Q: What does rev-vdW-DF2 give for PhEt adsorbed on Mo(110) precovered with 8.0 O per nm² (1.12 nm² cell, PhEt: ethylbenzene) (remark: the layer rearranges into a higher form than its reference, and a lower one may exist)?
A: The minimum adsorbate–surface C–Mo distance is 2.21 Å and the max. C-C bond length (adsorbate) is 1.54 Å.

Q: What does PBEsol on r2SCAN geometries give for an extra In atom in hydrogenated amorphous silicon, with 10% H (charge +2, Fermi level at mid-gap, mean over cells' lowest sites) (remark: not checked against measurements; a learned potential made the glass; charge or spin leaves the guest in some cells; the glass settled further in some cells)?
A: The solution energy relative to bulk In is 0.92 eV and the solution energy relative to a free indium atom is -1.80 eV.

Q: What does CCSD(T)//ωB97X-D3(BJ) give for dissociative ionization of gaseous SH by electron impact to form S⁺ + H + 2 e⁻ (remark: not checked against measurements)?
A: The minimum energy thermochemically required for the reaction at 0 K is 13.84 eV.

Task: estimate the transition-state theory on HSE06-D3(BJ)//r2SCAN+rVV10 result for the reaction O-H* + Hf(NMe2)4 → O-Hf(NMe2)3* + HNMe2 (Hf(NMe2)4 = tetrakis(dimethylamido)hafnium) at a full inhibitor layer of bis(dimethylamino)dimethylsilane (bound by SiMe2(NMe2)2 + H* → SiC4H12N* + C2H7N; 1.7 per nm²) on amorphous HfO2 with 6.7 OH per nm² (1.19 nm² cell, gas at 10 Pa) (remark: not checked against measurements; from a constrained structure, not a true saddle; includes a rearrangement of the surface; one patch of a glass that a learned potential made; the top may be a constrained point on the way into the layer; with estimated vibrations).
Answer: log10 of the site-normalised net rate (s⁻¹) at 150 °C, parallel reactions not considered -10.7, log10 of the site-normalised net rate (s⁻¹) at 250 °C, parallel reactions not considered -10.2 and log10 of the site-normalised net rate (s⁻¹) at 350 °C, parallel reactions not considered -9.8